DFT results

formula; space group; system; functional; remark; ΔE_sub [eV]
tetragonal TaHfBa2O6; P4/mmm; point defect P_{O} (next to 1 Hf and 1 Ta), on 1 of 18 sublattice sites; SevenNet-0 (machine-learned potential); -; 5.63
tetragonal In4CuAg; I422; point defect Li_{Ag}, on 1 of 4 sublattice sites; PET-OMAD-S (machine-learned potential); -; -0.41
cubic Ge3N4 (germanium nitride); I-43d; point defect S_{N}, on 1 of 16 sublattice sites; MACE-MPA-0 (machine-learned potential); -; 1.55
trigonal AlGa2P2Sb; P3m1; point defect Sn_{P} (next to 1 Al and 3 Ga), on 1 of 8 sublattice sites; DFT (PBE); -; 1.50
orthorhombic Ti2CaBaO6; Amm2; point defect N_{O} (3-fold site), on 1 of 18 sublattice sites; r2SCAN meta-GGA; doubtful: it includes the strain energy of another functional's geometry; 5.29
tetragonal V2Zr; I41/amd; point defect Na_{Zr}, +2.4% (001) epitaxial strain, dopant fraction 1/8; r2SCAN meta-GGA; -; 2.50
rhombohedral Ca2Si3C; R32; point defect P_{C}, on 1 of 4 sublattice sites; DFT (PBEsol); doubtful: it includes the strain energy of another functional's geometry; -1.88
orthorhombic FeB4 (iron tetraboride); Pnnm; point defect Co_{Fe}, on 1 of 8 sublattice sites; MACE-MPA-0 (machine-learned potential); -; 0.30